Simulation summary

r2SCAN gives Sc12AgAl3 (P4/mmm, No. 123) an elastic shear modulus of 36.7 GPa, an elastic modulus of 92.5 GPa, a Poisson's ratio σ of 0.26, a calculated density of 3.45 g/cc, a bulk modulus B of 64.8 GPa and a universal anisotropy index A^U of 0.31.
r2SCAN predicts that TbIrGe2 (Immm) has an elastic shear modulus of 61.9 GPa, an elastic modulus of 161 GPa, a Poisson's ratio σ of 0.30, a calculated density of 10.9 g/cc, a bulk modulus B of 135 GPa and a universal anisotropy index A^U of 0.48.